Computed values

At the a collision-limit estimate on r²SCAN-D4//PBE0-D3(BJ) level, the gas-phase reaction GeEtCl3 → GeEtCl2 + Cl (remark: not checked against measurements) shows a log10 of the upper limit to the high-pressure-limit rate constant (s⁻¹) at 200 °C of -25.1, a log10 of the upper limit to the high-pressure-limit rate constant (s⁻¹) at 300 °C of -17.7 and a log10 of the upper limit to the high-pressure-limit rate constant (s⁻¹) at 400 °C of -12.5.